Calculated properties

mono-Cl-terminated Si(100)-(2×1) (one Cl bonded to each dimer atom), etch step (*Ge)2SiCl2 + HCl(g) → (*Ge)SiCl3 + *GeH (HCl breaking the Si-Ge back bond; once the site has reacted with 1 Cl2; Ge in place of three of the site's Si neighbours), 1.18 nm^2 surface supercell; HSE06-D3(BJ)//r2SCAN+rVV10 (remark: not checked against measurements; includes the strain of a crowded layer); E_ads before reaction (negative = bound) -0.18 eV; reaction energy relative to the separated reactants -0.06 eV; ΔE_rxn (separated reactants → product, most favourable site found) -0.82 eV
MgO (space group Fm-3m), As on O's site, neutral, 1 unpaired electron, 1e20 defects/cm³; HSE06 (partly with r2SCAN force constants) + T-matrix and Boltzmann transport (remark: the same calculation in r2SCAN missed its lab check; leaves out scattering by the defect's spin or reorientation); lattice thermal conductivity κ_L at 300 K in the mass-only approximation for defect scattering 45.8 W m⁻¹ K⁻¹; lattice thermal conductivity at 300 K with defect scattering from force-constant changes only 33.1 W m⁻¹ K⁻¹
the third intermediate in the aqueous cleavage of the Si-O bond of Si(OPO(OH)2)(OSiH3)2-OSiH3 (a cluster model of SiO2) by H3PO4, 3 further explicit waters, etchant at 1 mol/L, associative path; at this point: adduct; ωB97M-V/SMD//B3LYP-D4; Si–O(leaving group) Wiberg bond index 0.39; intrinsic atomic orbital partial charge on the central silicon atom 1.88 e; IAO charge q(O) of the leaving atom -0.84 e
Cl-substituted O site in an a-Al2O3 stack with Mo(110) electrodes on both sides and 6.2 more O per square nanometre, interface 1, 1.5 Å from the electrode's outermost plane, site bonded to 1 Al and 3 Mo, 8.9×10¹³ /cm²; LAK (remark: one site in one model; includes a wider rearrangement of the stack; not checked against measurements); formation energy with E_F at the electrode Fermi level, relative to Cl2 and O2 molecules 3.29 eV
orthorhombic ZrAl (space group No. 63), no deviation from stoichiometry; PBEsol + transition-state theory with r2SCAN vibrations (remark: the same calculation in r2SCAN missed its lab check on diffusion in compounds; a lower path may exist); diffusion activation energy Q in the a direction at 300 °C for net transport of entire formula units (not tracer diffusion) 4.40 eV; lg(D_∥a/(cm²/s)) for net, non-tracer transport of complete formula units, T = 100 °C -59.5; lg(D_∥a/(cm²/s)) for net, non-tracer transport of complete formula units, T = 300 °C -38.8; lg(D_∥a/(cm²/s)) for net, non-tracer transport of complete formula units, T = 400 °C -33.0
gas-phase ion-pair formation e⁻ + Mg(NH2)(NEtMe) → Mg(NEtMe)⁺ (rearranged) + NH2⁻ + e⁻; ωB97M-V//ωB97X-D3(BJ) (remark: not checked against measurements); thermodynamic threshold energy at 0 K 9.55 eV
regular indium-oxygen bond near the interface of amorphous HfO2 on amorphous In3GaZn2O8, 2.3 Å into the amorphous In3GaZn2O8 from interface 1, total charge 0, reaction: In-O + H2 → In-H + H-O; r2SCAN+rVV10 + transition-state theory with a kT/h prefactor (remark: one path at one site in one model; the bonds that change differ from those named; not checked against measurements); log10 of the ZPE-corrected forward rate constant in s⁻¹ at 125 °C -0.5; log10 of the ZPE-corrected forward rate constant in s⁻¹ at 400 °C 5.2; decadic logarithm of the ZPVE-corrected rate constant of the reverse reaction in s⁻¹ at 125 °C 9.1; decadic logarithm of the ZPVE-corrected rate constant of the reverse reaction in s⁻¹ at 400 °C 10.9
gas-phase cleavage of the Ag⁺–I bond in AgI⁺ to give Ag⁺ and I; ωB97M-V//ωB97X-D3(BJ) (remark: not checked against measurements; includes a large, rough spin-orbit shift); 0 K dissociation energy 1.23 eV